Task: estimate the r²SCAN result for YPdAl₅ (space group P4/mmm) (uniaxial strain ε = -1% along [100]).
Answer: density of states within about 0.2 eV of the Fermi energy 0.288 states/eV per atom, energy difference ΔE with respect to the unstrained lattice 1.092 meV per atom and σ_uniaxial (tensile > 0) -1.945 GPa

Q: What does optB86b-vdW give for Nb₃V₃RhGa (space group R3)?
A: The density of states within about 0.2 eV of the Fermi energy is 1.245 states/eV per atom.